According to r²SCAN, BaRhF5 [P212121, orthorhombic] has a phonon cut-off frequency ν_max of 595 1/cm, an average phonon frequency of 270 1/cm, an equivalent Debye temperature for the first phonon frequency moment of 517 K, a largest frequency gap in the phonon band structure of 80 1/cm, a ZPVE of 50.1 meV atom⁻¹ and a mass-specific isochoric heat capacity at 298 K of 0.439 J g⁻¹ K⁻¹.